Computed values

ReSSe, sheet; DFT-r2SCAN; near-Fermi-level density of states (DOS, window half-width ≈ 0.2 eV) 1.008 states/eV per atom; average in-plane Young's modulus of the sheet 40.95 N/m
hcp elemental tin [P63/mmc, no. 194], P = 3 GPa; BLYP; near-Fermi-level density of states (DOS, window half-width ≈ 0.2 eV) 0.560 states/eV per atom
trigonal Zr2SSe3 [P3m1, no. 156]; PBE+D3(BJ); lowest ω_opt(Γ) (< 0 if imaginary) 29.66 1/cm
orthorhombic Ga2AlSbAs2 [Imm2, no. 44]; r²SCANh; calculated energy band gap 1.34 eV
ZrSeTe, sheet, on the lattice of MoSeTe; DFT-PBE (remark: doubtful); work function 4.41 eV
Ru3Zr2N5 [R-3m]; PET-OMat-S (machine-learned potential); lowest ω_opt(Γ) (< 0 if imaginary) -156.5 1/cm
trigonal Cu2ScGaO4 [P-3m1, no. 164]; RPBE; lowest ω_opt(Γ) (< 0 if imaginary) 49.69 1/cm
Al5P3As2 [I-4m2]; PET-MAD-S 1.6 (machine-learned potential); C44 57.99 GPa; VRH Poisson's ratio 0.250; Vickers hardness (empirical model) 6.686 GPa; longitudinal sound velocity vl (polycrystalline) 6.746 km s⁻¹; polycrystalline shear wave velocity 3.893 km s⁻¹; θD^el 463.0 K
monoclinic CoAsP [P21, no. 4], biaxially strained by -3.6% in the (001) plane; r²SCAN+rVV10; calculated direct band gap 0.539 eV
Zn3Sb2 [Pn-3m]; PET-OMat-S (machine-learned potential); ΔHf 0.11 eV per atom; vs experiment: Zn3Sb2 (phase not stated): formation enthalpy = -30.5 kJ/mol, or -0.0632 eV/atom (298 K)
tetragonal ScInN2 [P4/mmm, no. 123], +3% strain along [001], no Poisson relaxation; DFT-PBE; elastic strain energy 8.626 meV atom⁻¹; longitudinal stress in uniaxial tension (+) or compression (−) 6.910 GPa
platinum(IV) sulfide (PtS2), isolated sheet; DFT-PBE; effective mass of electrons 0.39 m0
orthorhombic InB2P3 [Fmm2, no. 42]; DFT (LDA); near-Fermi-level density of states (DOS, window half-width ≈ 0.2 eV) 0.079 states/eV per atom
monoclinic GaAl5PSb4As [Pm, no. 6], biaxially strained by +0.75% in the (100) plane; DFT-PBE; longest Al bond length in the first coordination shell 2.725 Å; ε⊥ (normal to the (100) plane) -0.466 %
KLiNb2O6 [C2], +1.6% biaxial strain in the (001) plane; PET-MAD-S 1.6 (machine-learned potential); elastic strain energy 4.752 meV atom⁻¹; direction-averaged in-plane stress σip (positive for tension) 3.423 GPa
tetragonal Ga2AlAs3 [I-4m2, no. 119]; PBE0@PBE; calculated energy band gap 2.21 eV
SnGeSi2O8 [P2/m]; HSE06@PBE; calculated energy band gap 4.01 eV
orthorhombic Sn4SSe2Te [Pmm2, no. 25], in the unit cell of Pb4SSe2Te; DFT-PBEsol; avg. NN distance rNN 2.908 Å; average nearest-neighbor distance at the 6-coordinate Sn site 3.080 Å
orthorhombic In4B4As3Sb5 [Pmm2, no. 25], +1.5% strain along [100], no Poisson relaxation; DFT-PBEsol; calculated energy band gap 0.00 eV
rhombohedral ScInO3 [R32, no. 155]; TPSS; calculated direct band gap 3.266 eV
monoclinic indium(II) telluride (InTe) [C2/m, no. 12], P = 1.5 GPa; r²SCAN+D3(BJ); near-Fermi-level density of states (DOS, window half-width ≈ 0.2 eV) 0.250 states/eV per atom; average vF 6.094 10⁵ m/s
hexagonal palladium monogermanide (PdGe) [P63/mmc, no. 194]; DFT-r2SCAN; lowest ω_opt(Γ) (< 0 if imaginary) 84.99 1/cm
monoclinic Ta3Ag [P2/m, no. 10], in the unit cell of Mo3Ag; DFT-r2SCAN; avg. NN distance rNN 2.657 Å; mean first-shell distance ⟨R⟩ for the Ta site 2.907 Å
cubic MnCoSe [F-43m, no. 216]; DFT-PBE; magnetization M 1.33 μB/atom
SnSi3C4 [P-43m]; DFT-PBE; C44 185.4 GPa; VRH Poisson's ratio 0.190; Vickers hardness (empirical model) 22.03 GPa; longitudinal sound velocity vl (polycrystalline) 9.299 km s⁻¹; polycrystalline shear wave velocity 5.753 km s⁻¹; θD^el 829.2 K
PbSeO3, sheet, +0.75% biaxial strain in its plane; DFT-PBEsol; effective mass of electrons 1.06 m0
monoclinic KLaSiS4 [P21/m, no. 11], -1.5% uniaxial strain parallel to [100]; DFT-PBEsol (remark: doubtful); directionally averaged hole effective mass (harmonic mean) 0.626 m0
trigonal GaAlAsSb [P3m1, no. 156], -0.8% uniaxial strain parallel to [0001]; DFT (LDA); cell volume per atom 24.9 Å³/atom
trigonal ZrSi5C6 [P3m1, no. 156]; GFN1-xTB (tight binding); effective mass of electrons 3.73 m0
tetragonal YSc2InN4 [I4/mmm, no. 139]; r²SCAN+D3(BJ); effective mass of electrons 0.36 m0
hexagonal AgInSb2 [P-6m2, no. 187]; DFT-r2SCAN (remark: doubtful); near-Fermi-level density of states (DOS, window half-width ≈ 0.2 eV) 0.483 states/eV per atom
trigonal Sn5S3Se7 [P3m1, no. 156]; SevenNet-0+D3(BJ) (machine-learned potential); lowest ω_opt(Γ) (< 0 if imaginary) 10.98 1/cm